We ran DFT-r2SCAN on the (1 0 0) facet of Cu₃Co₂Se₄ in P4̄2m, no. 111 and found that its workfunction is 5.64 eV.

We ran DFT-r2SCAN on the (1 1 1) facet of HfTi₄N in C2/c, no. 15 and found that its workfunction is 3.76 eV.

When the (0 0 1) facet of Li₂BaSn in Pmmn, no. 59 is calculated with DFT-r2SCAN, the workfunction is 2.10 eV.

When the (10-17) surface of V2Mn2C3 in R-3m is calculated with DFT-PBEsol, the workfunction is 4.54 eV.

When the (0001) surface of MnCo2Al4 in R-3m is calculated with DFT-r2SCAN, the workfunction is 4.10 eV.

We ran DFT-r2SCAN on the (0 1 0) facet of Mn₃CuPo₄ in Pccm, no. 49 (nonmagnetic calculation) and found that its workfunction is 4.75 eV.

When the (013) surface of Nb2N3 in Pnma is calculated with DFT-r2SCAN, the workfunction is 4.36 eV.

When the (0 0 1) facet of Cu₃AlTe₄ in I4̄2m, no. 121 is calculated with r²SCAN+rVV10, the workfunction is 5.44 eV.

We ran DFT-PBEsol on the (1 1 0) facet of CuAl in P2₁3, no. 198 and found that its workfunction is 4.41 eV.

When the (101̄1) facet of ScNiBe₂ in R3̄m, no. 166 (nonmagnetic calculation) is calculated with DFT-r2SCAN, the workfunction is 3.06 eV.

When the (3 3 1) facet of Co₂FeSi in Fm3̄m, no. 225 is calculated with r²SCAN+rVV10, the workfunction is 4.45 eV.

We ran r²SCAN+D4 on the (2 0 1) facet of Li₂AgBi in Pnma, no. 62 and found that its workfunction is 2.77 eV.

We ran DFT-r2SCAN on the (1 1 1) facet of Ni₃AlH in Pm3̄m, no. 221 (nonmagnetic calculation) and found that its workfunction is 5.00 eV.

We ran DFT-r2SCAN on the (112̄0) facet of Fe₂Pd₃CuAl₆ in P3̄m1, no. 164 and found that its workfunction is 4.78 eV.

When the (1 1 0) facet of MoFe₃Al₈ in P4/mmm, no. 123 is calculated with DFT-r2SCAN, the workfunction is 4.37 eV.

We ran DFT-r2SCAN on the (310) surface of CoNiB in P4/mbm and found that its workfunction is 4.70 eV.

We ran DFT-r2SCAN on the (201) surface of Mn4Rh3Pt in P4/mmm and found that its workfunction is 4.65 eV.

When the (21̄1̄2) facet of MgMn₃Te₆ in P3̄1c, no. 163 is calculated with DFT-r2SCAN, the workfunction is 5.22 eV.

When the (0 0 1) facet of Mn₂Ga₃ in P4/mmm, no. 123 is calculated with DFT-r2SCAN, the workfunction is 4.72 eV.

We ran DFT-r2SCAN on the (112̄2) facet of Sc₂Ni₃Si in P6₃/mmc, no. 194 (nonmagnetic calculation) and found that its workfunction is 3.93 eV.

We ran DFT-r2SCAN on the (1 1 0) facet of VCrAl in I4mm, no. 107 and found that its workfunction is 4.75 eV.

When the (1 0 1) facet of NiPd₂Zn in P4/mmm, no. 123 is calculated with DFT-r2SCAN, the workfunction is 4.34 eV.

We ran DFT-r2SCAN on the (2 0 1) facet of cattierite (cobalt disulphide) and found that its workfunction is 5.16 eV.

When the (0 0 1) facet of cobalt monogermanide in P2₁/c, no. 14 is calculated with DFT-r2SCAN, the workfunction is 4.50 eV.